DFT results

compound; space group; system; theory; wavenumber of the lowest-lying optical phonon at the Brillouin zone centre (negative if imaginary) [cm^-1]
BaCaTi2O6; Fm-3m; +1% biaxial strain in the (110) plane; rigid-ion Morse (force field); 49.12
AlNb₃; #225; -; DFT (PBEsol); 102.6
In₂AlSbAs₂; #156; +1.6% equibiaxial strain in (0001); revPBE; 35.84
ZnO; #181; -; DFT (PBE); 48.82
TaRuO₄; #65; -; PET-OMat-S (machine-learned potential); 32.29
SnS2; -; sheet, +0.75% biaxial strain in its plane; DFT (PBEsol); 195.9
Y₂Ga₃AlN₆; #8; -; PET-OMAD-S (machine-learned potential); 65.67
WSe₂; -; two-dimensional crystal; DFT (PBE); 168.8